Task: estimate the DFT-LDA result for Sb2Se2Te [R-3m] (+4.5% shear strain between [11-20] and [0001]) (remark: without LO-TO splitting).
Answer: highest-frequency Γ mode without LO–TO splitting 192 cm⁻¹

Q: What does r2SCAN meta-GGA give for SrMgCo2Si2 [P-3m1]?
A: The computed Eg is 0.00 eV.

Q: What does MACE-MPA-0 (machine-learned potential) give for CaSr2BaO4 [Cmmm, no. 65]?
A: The ΔEf is -2.80 eV per atom.

Task: estimate the r2SCAN meta-GGA result for IrCoV2La [Cmcm, no. 63].
Answer: ΔEf -0.27 eV per atom